Calculations on a neutral tin-on-titanium antisite (site 3 of 3) in orthorhombic Ti-Ga-Sn compound Ti₅Ga₂Sn [Fmmm, #69] (32 atoms/cell) with DFT (PBEsol) yield a mean outward shift of the defect site's first shell of neighbours of 0.036 Å and a largest shift of a host atom of 0.153 Å. Calculations on a neutral indium-on-titanium antisite in hexagonal Ti-Rh-In compound Ti₃Rh₂In₃ [P-62m, #189] (24 atoms/cell) with DFT (r2SCAN) yield a mean outward shift of the defect site's first shell of neighbours of 0.037 Å and a largest shift of a host atom of 0.062 Å. Calculations on a neutral copper vacancy (next to 4 Cu, 4 Mo and 4 Pt) in tetragonal Mo-Pt-Cu compound Mo₃Pt₂Cu₃ [P-4m2, #115] (32 atoms/cell) with DFT (r2SCAN) yield a mean outward shift of the defect site's first shell of neighbours of -0.015 Å and a largest shift of a host atom of 0.056 Å. Calculations on a neutral tellurium vacancy (site 1 of 5) in monoclinic ordered Hg₀.₆Zn₀.₄Te [Cm, #8] (30 atoms/cell) with DFT (r2SCAN) yield a mean outward shift of the defect site's first shell of neighbours of 0.054 Å and a largest shift of a host atom of 2.010 Å. Calculations on a neutral gallium-on-iridium antisite (next to 8 Ga, 5 Ir and 1 Pt) in tetragonal Ir-Pt-Ga compound Ir₃PtGa₄ [P4/mmm, #123] (32 atoms/cell) with DFT (r2SCAN) yield a mean outward shift of the defect site's first shell of neighbours of 0.022 Å and a largest shift of a host atom of 0.331 Å. Calculations on a neutral S vacancy (next to 1 Cd and 5 Pb) in Pb6CdSnS8 [P2/m] (32-atom cell) with DFT (r2SCAN) yield a mean outward shift of the defect site's first shell of neighbours of -0.072 Å and a largest shift of a host atom of 0.312 Å. With DFT (r2SCAN), we obtain for a neutral Rh vacancy in RhB [P63/mmc] (32-atom cell) a mean outward shift of the defect site's first shell of neighbours of 0.029 Å and a largest shift of a host atom of 0.071 Å. With DFT (r2SCAN), we obtain for a neutral lanthanum vacancy (site 1 of 3) in orthorhombic lanthanum titanium oxide La₃Ti₄O₁₂ [Amm2, #38] (38 atoms/cell) a mean outward shift of the defect site's first shell of neighbours of 0.121 Å and a largest shift of a host atom of 0.290 Å. Calculations on a neutral hafnium vacancy (site 2 of 2) in tetragonal hafnium vanadium carbide Hf₄VC₅ [I4/mmm, #139] (50 atoms/cell) with DFT (r2SCAN) yield a mean outward shift of the defect site's first shell of neighbours of 0.112 Å and a largest shift of a host atom of 0.215 Å. Calculations on a neutral iodine vacancy (site 1 of 2) in rhombohedral scandium nickel iodide Sc₇NiI₁₂ [R-3, #148] (40 atoms/cell) with DFT (r2SCAN) yield a mean outward shift of the defect site's first shell of neighbours of 0.225 Å and a largest shift of a host atom of 0.360 Å. With DFT (r2SCAN), we obtain for a neutral Bi vacancy in HfZrBi [I4mm] (27-atom cell) a mean outward shift of the defect site's first shell of neighbours of -0.035 Å and a largest shift of a host atom of 0.152 Å. Calculations on a neutral tellurium-on-arsenic antisite (site 1 of 3) in monoclinic Sc₆As₅Te [C2/m, #12] (36 atoms/cell) with DFT (r2SCAN) yield a mean outward shift of the defect site's first shell of neighbours of 0.139 Å and a largest shift of a host atom of 0.146 Å. Calculations on a neutral ruthenium-on-iridium antisite (14-fold site) in tetragonal Ru-Ir-Ni-Al compound RuIr₂NiAl₄ [P4mm, #99] (32 atoms/cell) with DFT (r2SCAN) yield a mean outward shift of the defect site's first shell of neighbours of -0.017 Å and a largest shift of a host atom of 0.042 Å. Calculations on a neutral Sn vacancy (next to 4 Mg and 8 Sn) in MgSn2 [R32] (24-atom cell) with DFT (PBEsol) yield a mean outward shift of the defect site's first shell of neighbours of -0.067 Å and a largest shift of a host atom of 0.131 Å. With DFT (r2SCAN), we obtain for a neutral aluminum-on-indium antisite in tetragonal ordered In₀.₅Ga₀.₃₇₅Al₀.₁₂₅Se [P-42m, #111] (32 atoms/cell) a mean outward shift of the defect site's first shell of neighbours of -0.165 Å and a largest shift of a host atom of 0.203 Å. With DFT (PBEsol), we obtain for a neutral zirconium-on-silver antisite (site 1 of 2) in monoclinic potassium silver zirconium sulfide K₂Ag₂ZrS₄ [C2, #5] (36 atoms/cell) a mean outward shift of the defect site's first shell of neighbours of -0.055 Å and a largest shift of a host atom of 0.150 Å. With DFT (r2SCAN), we obtain for a neutral lanthanum vacancy in tetragonal lanthanum zirconium germanide LaZrGe [P4/nmm, #129] (24 atoms/cell) (remark: doubtful: the result may have an error that comes from the set-up or the analysis) a mean outward shift of the defect site's first shell of neighbours of 0.004 Å. With DFT (r2SCAN), we obtain for a neutral Ta-on-Al antisite (site 2 of 4) in TiTaPt2Al4 [Pmm2] (32-atom cell) a mean outward shift of the defect site's first shell of neighbours of 0.025 Å and a largest shift of a host atom of 0.089 Å. Calculations on a neutral aluminum vacancy in cubic calcium aluminum fluoride CaAlF₆ [Fm-3m, #225] (32 atoms/cell) with DFT (r2SCAN) yield a mean outward shift of the defect site's first shell of neighbours of -0.093 Å and a largest shift of a host atom of 0.093 Å. Calculations on a neutral titanium vacancy (6-fold site) in tetragonal titanium silicide Ti₃Si₂ [P4/mbm, #127] (30 atoms/cell) with DFT (r2SCAN) yield a mean outward shift of the defect site's first shell of neighbours of -0.079 Å and a largest shift of a host atom of 0.139 Å. With DFT (r2SCAN), we obtain for a neutral bismuth vacancy in tetragonal Ba-Pd-Bi compound BaPd₄Bi₂ [P4₂/mnm, #136] (28 atoms/cell) a mean outward shift of the defect site's first shell of neighbours of 0.113 Å and a largest shift of a host atom of 1.536 Å. Calculations on a neutral strontium vacancy in orthorhombic Sr-Al compound SrAl [Cmcm, #63] (32 atoms/cell) with DFT (r2SCAN) yield a mean outward shift of the defect site's first shell of neighbours of -0.008 Å and a largest shift of a host atom of 0.680 Å. Calculations on a neutral tin-on-rhodium antisite in hexagonal Ca-Rh-Sn compound CaRh₃Sn₂ [P6mm, #183] (36 atoms/cell) with DFT (r2SCAN) yield a mean outward shift of the defect site's first shell of neighbours of 0.078 Å and a largest shift of a host atom of 0.464 Å. With DFT (r2SCAN), we obtain for a neutral rubidium vacancy in tetragonal Rb₂TeAt₆ [I4/m, #87] (36 atoms/cell) a mean outward shift of the defect site's first shell of neighbours of 0.019 Å and a largest shift of a host atom of 0.111 Å. With hybrid DFT (HSE06), we obtain for a neutral Rb-on-Au antisite in Rb5AuO2Po [P4/mmm] (36-atom cell) a mean outward shift of the defect site's first shell of neighbours of 0.398 Å and a largest shift of a host atom of 0.398 Å. With DFT (r2SCAN), we obtain for a neutral phosphorus vacancy (site 1 of 3) in monoclinic CuGe₂P₃ [Cc, #9] (36 atoms/cell) a mean outward shift of the defect site's first shell of neighbours of 0.011 Å and a largest shift of a host atom of 0.324 Å. With DFT (r2SCAN), we obtain for a neutral zinc vacancy (site 2 of 4) in trigonal Sc-Hf-Zn compound ScHf₃Zn₈ [P3m1, #156] (36 atoms/cell) a mean outward shift of the defect site's first shell of neighbours of -0.042 Å and a largest shift of a host atom of 0.100 Å. Calculations on a neutral scandium-on-aluminum antisite in tetragonal Y-Sc-Al compound YSc₂Al [P4/mmm, #123] (32 atoms/cell) with DFT (r2SCAN) yield a mean outward shift of the defect site's first shell of neighbours of 0.044 Å and a largest shift of a host atom of 0.063 Å. With DFT (PBEsol), we obtain for a neutral arsenic vacancy in trigonal U₂AsN₂ [P-3m1, #164] (30 atoms/cell) a mean outward shift of the defect site's first shell of neighbours of 0.061 Å and a largest shift of a host atom of 0.062 Å. With DFT (r2SCAN), we obtain for a neutral rubidium vacancy in orthorhombic rubidium palladium fluoride RbPd₂F₅ [Imma, #74] (32 atoms/cell) a mean outward shift of the defect site's first shell of neighbours of 0.071 Å and a largest shift of a host atom of 1.010 Å. With DFT (r2SCAN), we obtain for a neutral indium vacancy (next to 3 As and 3 Sb) in monoclinic ordered InAs₀.₄Sb₀.₆ [C2/m, #12] (30 atoms/cell) a mean outward shift of the defect site's first shell of neighbours of -0.548 Å and a largest shift of a host atom of 3.031 Å. Calculations on a neutral germanium vacancy (site 1 of 4) in monoclinic ordered Sn₀.₂Ge₀.₈S₀.₈Se₀.₂ [Cm, #8] (30 atoms/cell) with r2SCAN+rVV10 yield a mean outward shift of the defect site's first shell of neighbours of 0.325 Å and a largest shift of a host atom of 0.633 Å.